crystal, system, method, remark, Hill bulk modulus [GPa], Hill shear modulus [GPa]
"HfO2, tetragonal, S.G. P42/nmc, cation sites 12.5% La and 6.25% W", "relaxed lattice parameters and positions (zero stress), one Hf26La4W2O64 SQS, no configurational averaging", r2SCAN+rVV10, "not checked against measurements; the tetragonal cell is distorted, and is tetragonal only on average", 188, 39
"Gd,Si-codoped t-HfO2 (P42/nmc) with 12.5% Gd and 6.25% Si on the cation sublattice and 3.12% of O sites vacant for charge compensation", "relaxed lattice parameters and positions (zero stress), one Hf26Gd4Si2O62 SQS, no configurational averaging", r2SCAN+rVV10, "not checked against measurements; the tetragonal cell is distorted, and is tetragonal only on average", 195, 82
polar orthorhombic (Pca21) Hf0.5Zr0.5O2 with Sc on 3.12% of the cation sites and P on 3.12% of the cation sites, "stress-free, one quasi-random Hf15Zr15ScPO64 cell", GGA-PBEsol, not checked against measurements, 198, 97
P21/c Hf0.5Zr0.5O2 with 6.25% of the cations replaced by Si, "relaxed lattice parameters and positions (zero stress), one Hf15Zr15Si2O64 SQS, no configurational averaging", r2SCAN+rVV10, not checked against measurements, 204, 92
monoclinic (P21/c) Hf0.5Zr0.5O2 with Al on 6.25% and Ga on 6.25% of cation sites and compensating vacancies on 3.12% of O sites, "relaxed lattice parameters and positions (zero stress), one Hf14Zr14Al2Ga2O62 SQS, no configurational averaging", r2SCAN+rVV10, not checked against measurements, 202, 90
"polar orthorhombic Hf0.5Zr0.5O2 whose cation sites are 6.25% La and 3.12% Ce, with 1.56% of the O sites vacant to compensate", "relaxed lattice parameters and positions (zero stress), one Zr15Hf14La2CeO63 SQS, no configurational averaging", r²SCAN, not checked against measurements, 197, 96
Lu-substituted polar orthorhombic HfO2 with Lu on 12.5% of cation sites and 3.12% of the O sites vacant to compensate it, "relaxed lattice parameters and positions (zero stress), one Hf28Lu4O62 SQS, no configurational averaging", r²SCAN, not checked against measurements, 210, 96
Sc-substituted polar orthorhombic ZrO2 with Sc on 18.8% of cation sites and 4.69% of the O sites vacant to compensate it, "relaxed lattice parameters and positions (zero stress), one Zr26Sc6O61 SQS, no configurational averaging", GGA-PBEsol, not checked against measurements; a more distorted form of the stress-free polar phase is lower, 188, 72
"polar orthorhombic HfO2 whose cation sites are 3.12% La and 3.12% Gd, with 1.56% of the O sites vacant to compensate", "relaxed lattice parameters and positions (zero stress), one Hf30LaGdO63 SQS, no configurational averaging", GGA-PBEsol, not checked against measurements, 205, 104
"Sn-substituted Pca2₁ Hf0.5Zr0.5O2, 12.5% of cation sites", "relaxed lattice parameters and positions (zero stress), one Hf14Zr14Sn4O64 SQS, no configurational averaging", r²SCAN, not checked against measurements, 160, 101
polar orthorhombic (Pca21) HfO2 with Fe on 18.8% of the cation sites and compensating vacancies on 4.69% of the O sites, "stress-free, one quasi-random Hf26Fe6O61 cell", r²SCAN, not checked against measurements, 167, 82
monoclinic (P21/c) Hf0.75Zr0.25O2 with Al on 12.5% of the cation sites and compensating vacancies on 3.12% of the O sites, "stress-free, one quasi-random Hf21Zr7Al4O62 cell", r2SCAN+rVV10, not checked against measurements, 201, 82
"polar orthorhombic (Pca21) ZrO2 with Gd on 6.25% of the cation sites, Sc on 6.25% of the cation sites and compensating vacancies on 3.12% of the O sites", "stress-free, one quasi-random Zr28Gd2Sc2O62 cell", HSE, not checked against measurements; a more distorted form of the stress-free polar phase is lower, 200, 91
Er-substituted polar orthorhombic ZrO2 with Er on 12.5% of cation sites and 3.12% of the O sites vacant to compensate it, "relaxed lattice parameters and positions (zero stress), one Zr28Er4O62 SQS, no configurational averaging", DFT-LDA, not checked against measurements; a more distorted form of the stress-free polar phase is lower, 219, 90
"Ta,N-codoped polar orthorhombic ZrO2 (Pca2₁) with Ta on 3.12% of cation sites and N on 1.56% of anion sites", "relaxed lattice parameters and positions (zero stress), one Zr31TaO63N SQS, no configurational averaging", r2SCAN+rVV10, not checked against measurements, 212, 110
"Y,F-codoped polar orthorhombic HfO2 (Pca2₁) with Y on 6.25% of cation sites and F on 3.12% of anion sites", "relaxed lattice parameters and positions (zero stress), one Hf30Y2O62F2 SQS, no configurational averaging", DFT-LDA, not checked against measurements, 232, 115
"tetragonal (P42/nmc) HfO2 with Y on 6.25% of the cation sites, compensating vacancies on 1.56% of the O sites and uncompensated vacancies on 1.56% of the O sites", "stress-free, one quasi-random Hf30Y2O62 cell", r2SCAN+rVV10, "not checked against measurements; the tetragonal cell is distorted, and is tetragonal only on average; the atoms moved further after the cell was relaxed, which leaves some stress", 216, 45
Y-doped tetragonal (P42/nmc) ZrO2 with Y on 6.25% of cation sites and compensating vacancies on 1.56% of O sites, "relaxed lattice parameters and positions (zero stress), one Zr30Y2O63 SQS, no configurational averaging", r2SCAN+rVV10, not checked against measurements, 193, 78
Al-doped tetragonal (P42/nmc) HfO2 with Al on 18.8% of cation sites and compensating vacancies on 4.69% of O sites, "relaxed lattice parameters and positions (zero stress), one Hf26Al6O61 SQS, no configurational averaging", r2SCAN+rVV10, "not checked against measurements; the tetragonal cell is distorted, and is tetragonal only on average", 195, 68
"polar orthorhombic HfO2 whose cation sites are 6.25% La and 3.12% Ce, with 1.56% of the O sites vacant to compensate", "relaxed lattice parameters and positions (zero stress), one Hf29La2CeO63 SQS, no configurational averaging", DFT-LDA, not checked against measurements, 221, 104
Ba-substituted polar orthorhombic Hf0.5Zr0.5O2 with Ba on 3.12% of cation sites and 1.56% of the O sites vacant to compensate it, "relaxed lattice parameters and positions (zero stress), one Zr16Hf15BaO63 SQS, no configurational averaging", r2SCAN+rVV10, not checked against measurements, 204, 107
"La,Ce-codoped t-ZrO2 (P42/nmc) with 6.25% La and 3.12% Ce on the cation sublattice and 1.56% of O sites vacant for charge compensation", "relaxed lattice parameters and positions (zero stress), one Zr29La2CeO63 SQS, no configurational averaging", r2SCAN+rVV10, not checked against measurements, 188, 68
"polar orthorhombic (Pca21) ZrO2 with Ge on 6.25% of the cation sites, with the dopants filling adjacent cation planes in turn, normal to the polar phase's c axis", "stress-free, Zr30Ge2O64 cell", HSE, "not checked against measurements; uncertain, as one strain is very soft", 187, 78
Pca2₁ HfO2 with Si on 6.25% and Ce on 6.25% of the cation sites, "relaxed lattice parameters and positions (zero stress), one Hf28Si2Ce2O64 SQS, no configurational averaging", r2SCAN+rVV10, not checked against measurements, 183, 89
Pca2₁ HfO2 with Si on 3.12% and Ti on 3.12% of the cation sites, "relaxed lattice parameters and positions (zero stress), one Hf30SiTiO64 SQS, no configurational averaging", r2SCAN+rVV10, not checked against measurements, 190, 105
"polar orthorhombic Hf0.5Zr0.5O2 whose cation sites are 12.5% La and 6.25% Si, with 3.12% of the O sites vacant to compensate", "relaxed lattice parameters and positions (zero stress), one Hf13Zr13La4Si2O62 SQS, no configurational averaging", DFT-LDA, not checked against measurements, 165, 64
Sb-substituted polar orthorhombic Hf0.5Zr0.5O2 with Sb on 12.5% of cation sites and 3.12% of the O sites vacant to compensate it, "relaxed lattice parameters and positions (zero stress), one Hf14Zr14Sb4O62 SQS, no configurational averaging", r2SCAN+rVV10, "not checked against measurements; uncertain, as one strain is very soft", 171, 84
m-phase ZrO2 (P21/c) containing strontium at 3.12% and tantalum at 6.25% of all cations, "relaxed lattice parameters and positions (zero stress), one Zr29Ta2SrO64 SQS, no configurational averaging", r2SCAN+rVV10, not checked against measurements, 163, 92
"Sc,F-codoped polar orthorhombic ZrO2 (Pca2₁) with Sc on 6.25% of cation sites and F on 3.12% of anion sites", "relaxed lattice parameters and positions (zero stress), one Zr30Sc2O62F2 SQS, no configurational averaging", HSE, not checked against measurements, 203, 106
Pca2₁ Hf0.5Zr0.5O2 with La on 12.5% and Nb on 12.5% of the cation sites, "relaxed lattice parameters and positions (zero stress), one Hf12Zr12La4Nb4O64 SQS, no configurational averaging", GGA-PBEsol, "not checked against measurements; uncertain, as one strain is very soft", 123, 74
"Ti-substituted Pca2₁ ZrO2, 12.5% of cation sites", "relaxed lattice parameters and positions (zero stress), one Zr28Ti4O64 SQS, no configurational averaging", HSE, "not checked against measurements; uncertain, as one strain is very soft", 129, 82
"polar orthorhombic Hf0.5Zr0.5O2 whose cation sites are 6.25% Y and 6.25% Ga, with 3.12% of the O sites vacant to compensate", "relaxed lattice parameters and positions (zero stress), one Hf14Zr14Y2Ga2O62 SQS, no configurational averaging", GGA-PBEsol, not checked against measurements, 196, 86